Simulation summary

Task: estimate the PBEsol result for a nanosheet of molybdenum(IV) selenide (-1% equibiaxial in-plane strain).
Answer: E_vac − E_VBM 5.31 eV

Q: What does PBEsol give for ZnCdTe2 (P3m1)?
A: The CBM effective mass is 0.07 m₀.

Q: What does PET-MAD-S 1.6+D3(BJ) (machine-learned potential) give for Ge3Si3N8 (R-3m)?
A: The bulk elastic modulus is 275 GPa.

Q: What does PBEsol give for a nanosheet of gallium monoselenide (uniaxially strained by +1.6% along a shortest lattice vector)?
A: The E_vac − E_VBM is 5.85 eV.

Q: What does LDA give for HfZr3C2N2 (Cm) (-1.5% biaxial strain in the (001) plane)?
A: The cell volume per atom is 11.7 A^3/atom.

Q: What does PBE give for MgCdTe2 (P4/mmm)?
A: The DOS near EF (about ±0.2 eV) is 0.250 states/eV per atom and the average electron speed at the Fermi level is 3.868 10⁵ m/s.

Q: What does PBEsol give for Zn3HgSe4 (P3m1) (using the HgZn3S4 cell parameters) (remark: without LO-TO splitting)?
A: The ω_max(Γ) is 286 cm-1.

Task: estimate the MACE-MPA-0 (machine-learned potential) result for ZnCdSiGeO6 (R3).
Answer: lowest zone-centre optic mode frequency (negative when imaginary) 86.58 cm-1